{"formula": "an isolated pair of neutral N atoms", "case": "lowest electronic state found, relative to the separate atoms", "xc": "scalar-relativistic PBE0", "remark": "not checked against measurements", "two-body interaction energy at 0.05 Å separation [eV]": 10183.0, "two-body interaction energy at 0.07 Å separation [eV]": 6525.8, "two-body interaction energy at 0.1 Å separation [eV]": 3923.2, "two-body interaction energy at 0.125 Å separation [eV]": 2769.4, "two-body interaction energy at 0.15 Å separation [eV]": 2035.3, "two-body interaction energy at 0.2 Å separation [eV]": 1193.3}
{"formula": "amorphous SiO2", "case": "one CH4 molecule, at one cell's bottleneck, in a ring of 9 Si and 9 O atoms, centred 2.59 Å from the nearest atom of the undisturbed glass, closest contact H to O 2.31 Å, at the transition state", "xc": "r2SCAN+rVV10", "remark": "a learned potential made the glass", "7th largest harmonic wavenumber of the guest species with the host immobilized [1/cm]": 1330, "8th largest harmonic wavenumber of the guest species with the host immobilized [1/cm]": 1330, "9th largest harmonic wavenumber of the guest species with the host immobilized [1/cm]": 1330, "10th largest harmonic wavenumber of the guest species with the host immobilized [1/cm]": 350, "11th largest harmonic wavenumber of the guest species with the host immobilized [1/cm]": 330, "12th largest harmonic wavenumber of the guest species with the host immobilized [1/cm]": 300}
{"formula": "wurtzite AlN with Ca on 4.17% of the cation sites and Ti on 4.17% of the cation sites", "case": "stress-free, one quasi-random Al44Ca2Ti2N48 cell", "xc": "r2SCAN+rVV10", "static dielectric constant perpendicular to c at fixed strain": 8.30, "static relative permittivity ε_r along c at constant strain": 10.05}
{"formula": "aqueous-phase reaction [Hg(H₂O)₆]²⁺ + C₂H₇NO → [Hg(C₂H₇NO)(H₂O)₃]²⁺ + 3 H₂O", "case": "ligand, in any protonation state: ethanolamine", "xc": "ωB97M-V/SMD//B3LYP-D4 with no outer waters", "remark": "this method missed its lab check; the method's mean absolute error on like measurements is 8.1 log units", "decadic logarithm of the complexation constant at 25 °C": 10.6, "ΔG°_rxn(25 °C) [kJ/mol]": -60.8}
{"formula": "gaseous tetrafluorooxotungsten (WOF4)", "case": "O atom (bonded to W), isolated molecule", "xc": "PBEsol ΔSCF on r2SCAN+rVV10 geometries", "remark": "its lab check passed, but lacked some of these elements", "O 1s XPS binding energy on the vacuum scale with single-line experimental calibration [eV]": 539.68, "XPS chemical shift of O 1s vs. O bonded to 2 H in H₂O(g) [eV]": -0.22}
{"formula": "unsupported (110) nanosheet of 12 cation layers taken from cubic rock-salt MgO (Fm-3m)", "case": "unpassivated", "xc": "LDA on r2SCAN+rVV10 geometries", "remark": "not checked against measurements", "E_surf (mean of both faces) [J/m2]": 2.55, "energy relative to the bulk rock salt (Fm-3m) phase [meV per cation]": 328.6, "magnitude of the vacuum potential step across the slab [eV]": 0.00}
{"formula": "gas-phase dissociative electron attachment e⁻ + SiMe2(nBu) → SiMe(nBu) + CH3⁻", "xc": "r2SCAN-D4//ωB97X-D3(BJ)", "remark": "not checked against measurements", "thermodynamic threshold energy at 0 K [eV]": 2.94}
{"formula": "OH-terminated amorphous HfO₂ (6.7 OH nm⁻²)", "case": "reaction HfCp2Me2 → Hf(C5H5)2Me* + Me* (HfCp2Me2 = bis(cyclopentadienyl)dimethylhafnium), in-plane cell area 1.19 nm²", "xc": "HSE06-D3(BJ)//r2SCAN+rVV10", "remark": "not checked against measurements; one patch of a glass that a learned potential made", "ΔE, separated reactants → adsorbed products [eV]": -1.24}